DFT results

cubic diamond (carbon), diffusion of interstitial germanium, path: the lowest for long-range travel, charge +2 | HSE06 (remark: a rival form or path lies close; the same calculation in r2SCAN missed its lab check) | migration volume (positive if pressure raises the barrier): -0.7 Å³ | slope of the migration barrier with tensile biaxial strain in the (001) plane (minimum over orientations): 15 meV/% | slope of the migration barrier with tensile biaxial strain in the (001) plane (maximum over orientations): 64 meV/% | slope of the migration barrier with tensile strain under uniaxial stress along [110] (minimum over orientations): -346 meV/% | slope of the migration barrier with tensile strain under uniaxial stress along [110] (maximum over orientations): 368 meV/%
C54 titanium disilicide, V_{Ti}-mediated Al_{Ti} diffusion, path: the lowest for long-range travel within one plane | RPBE (remark: a rival form or path lies close; not checked against measurements) | migration volume (positive if pressure raises the barrier): 10.3 Å³ | slope of the migration barrier with tensile biaxial strain in the (001) plane: -156 meV/% | slope of the migration barrier with tensile strain under uniaxial stress along [100]: -33 meV/%